tetragonal Hf4N5 [I4/m, tetragonal] was studied in Ziman's formula (on r2SCAN's electron-phonon coupling, with PBEsol's spin-orbit correction), where its temperature coefficient of the phonon-limited resistivity at 300 K (r2SCAN, with any spin-orbit correction) equals 0.408 % per K. Within DFT (r2SCAN), tetragonal Ni14AlSn [P4/mmm, tetragonal] is found to have a compression modulus of 202 GPa. Within DFT (r2SCAN), the (013) surface of HfTaRe [Imma] is found to have a surface energy σ of 3.04 J/m². Within DFT (r2SCAN), chalcopyrite copper aluminum disulfide is found to have a proportion of the positive part of the thermal expansion coefficient α at 300 K cancelled by phonons with Grüneisen parameter γ < 0, from the r2SCAN functional of 1 % and an α_V/3 at 300 K (r2SCAN, full QHA) of 8.6 ×10⁻⁶ K⁻¹. rutile-type tantalum dioxide was studied in r2SCAN, from the Fermi surface, where its mean intraband plasma frequency equals 5.03 eV. Within DFT (r2SCAN), MnCoGe4 [I4/m] is found to have a largest local moment of 3.58 μ_B, a magnetic polarization J of 0.12 T, a magnitude of the spin polarisation P at the Fermi energy of 34 % and an energy of the lowest non-ferromagnetic order relative to the ferromagnetic state of -67 meV per magnetic atom. the (110) Heusler Ni2MnGe surface [Fm-3m, cubic] was studied in DFT (r2SCAN), where its work function equals 4.55 eV. alpha-Bi2O3 [P21/c] was studied in an independent-particle absorption spectrum (r2SCAN, shifted to HSE06's gap), where its theoretical absorption onset offset E_onset − E_g equals 0.15 eV, its birefringence at 589 nm equals 0.119 and its optical constant n at 589 nm equals 2.44. In experiments on it, the refractive index is 2.42 (α (bismite), at 589 nm). monoclinic Th2CI3 [C2/m, monoclinic] was studied in DFT (r2SCAN), where its heat of formation equals -1.20 eV atom⁻¹. Within DFT (r2SCAN), the (023) orthorhombic Zr4FeN2 surface [Cmcm, orthorhombic] is found to have a work function of 3.63 eV. Within r2SCAN+rVV10, tetragonal Y4CBi2 [I4/mmm, tetragonal] (remark: the magnetic order is undecided) is found to have a magnetic moment per atom of 0.12 Bohr magnetons per atom. trigonal Sb4PSe7 [P-3m1, trigonal] was studied in r2SCAN, from the optical spectrum, where its plasma frequency ω_p of the free electrons equals 2.23 eV. Within r2SCAN+U, with HSE06's ε∞, βI-lithium cobalt silicate is found to have a static ε_r of 6.3. the (010) monoclinic ScNb2O6 surface [P21/c, monoclinic] was studied in DFT (r2SCAN), where its work function equals 4.41 eV. NiCoAs2S2 [P21] was studied in DFT (r2SCAN), where its magnetic moment per atom equals 0.17 Bohr magnetons per atom. monoclinic CdZn2Se3 [Cc, monoclinic] was studied in G0W0 with spin-orbit coupling, where its theoretical band gap E_g equals 2.18 eV.